compound & symmetry & functional & refractive index at long wavelengths & electronic permittivity & refractive index at 589 nm & birefringence at long wavelengths & birefringence at 589 nm & Abbe number \\
\hline
triclinic C$_{32}$H$_{36}$N$_{8}$O$_{2}$Tl$_{2}$ & #2 & r²SCAN+rVV10 shifted to the HSE06 gap & 1.78 & 3.18 & 1.82 & 0.183 & 0.203 & 28 \\
C16H12I2 & R-3m & r²SCAN+rVV10 shifted to the HSE06 gap & 1.83 & 3.35 & 1.87 & 0.257 & 0.298 & 29 \\